Calculated properties

[DFT-r2SCAN] Zr9Mo4O3 in P63/mmc, at 300 K: ω at 50% κph accumulation = 60 1/cm, ω at 90% κph accumulation = 126 1/cm
[DFT-r2SCAN] NaLuSiO4 in Pnma, at 600 K: ω at 50% κph accumulation = 59 1/cm, ω at 90% κph accumulation = 180 1/cm
[r2SCAN+rVV10] CoPt3O8 (cobalt platinum oxide) in R-3m, #166, at 600 kelvin: ω at 50% κph accumulation = 88 1/cm, ω at 90% κph accumulation = 190 1/cm
[DFT-r2SCAN] HgIr2S4 (mercury iridium sulfide) in Fd-3m, #227, at 600 kelvin: ω at 50% κph accumulation = 41 1/cm, ω at 90% κph accumulation = 156 1/cm
[r2SCAN+U+rVV10] O1-NiO2 in P-3m1, at 300 K: ω at 50% κph accumulation = 170 1/cm, ω at 90% κph accumulation = 321 1/cm
[DFT-r2SCAN] sodium selenate (Na2SeO4) in Fddd, #70, at 300 kelvin: ω at 50% κph accumulation = 55 1/cm, ω at 90% κph accumulation = 158 1/cm
[r2SCAN+U] Mn2FeGaO6 (manganese iron gallium oxide) in P1, #1, at 300 kelvin: ω at 50% κph accumulation = 85 1/cm, ω at 90% κph accumulation = 231 1/cm
[r2SCAN+U] Ba2TaWO6 in Fm-3m, at 600 K: ω at 50% κph accumulation = 84 1/cm, ω at 90% κph accumulation = 286 1/cm
[DFT-r2SCAN] Ba4HfO6 in R-3c, at 600 K: ω at 50% κph accumulation = 46 1/cm, ω at 90% κph accumulation = 200 1/cm
[DFT-r2SCAN] Ag1 B1 O4 Si1 in I-4, #82, at 600 kelvin: ω at 50% κph accumulation = 130 1/cm, ω at 90% κph accumulation = 425 1/cm
[r2SCAN+rVV10] 1T-platinum disulfide, at 600 kelvin: ω at 50% κph accumulation = 90 1/cm, ω at 90% κph accumulation = 143 1/cm
[r2SCAN+U] Ba1 O8 P2 V1 in C2/m, #12, at 600 kelvin: ω at 50% κph accumulation = 133 1/cm, ω at 90% κph accumulation = 485 1/cm
[r2SCAN+U] Al4 B2 Co1 O10 in P21/c, #14, at 300 kelvin: ω at 50% κph accumulation = 113 1/cm, ω at 90% κph accumulation = 281 1/cm
[DFT-r2SCAN] Sr3(BO3)P in P63/mmc, at 300 K: ω at 50% κph accumulation = 52 1/cm, ω at 90% κph accumulation = 169 1/cm
[r2SCAN+rVV10] tin selenide (SnSe) in I4/m, #87, at 300 kelvin: ω at 50% κph accumulation = 26 1/cm, ω at 90% κph accumulation = 75 1/cm
[DFT-r2SCAN] β-cadmium uranate, at 300 kelvin: ω at 50% κph accumulation = 59 1/cm, ω at 90% κph accumulation = 249 1/cm